Calculated properties

Calculations on the band of the antisymmetric N-H stretch of weakly hydrogen-bonded NH2 bonded to N (one mode per cell) at the reacting site after the step O-MoCl4* + N2H4 → O-MoCl3(NHNH2)* + HCl (earlier: MoCl5 binds at O-H and loses Cl as HCl) on α-cristobalite SiO2(101) with 4.9 single silanols per nm² (1.6 nm² cell) with rev-vdW-DF2 (remark: the product may have lower forms) yield an average interatomic distance in the bonds that stretch of 1.022 Å.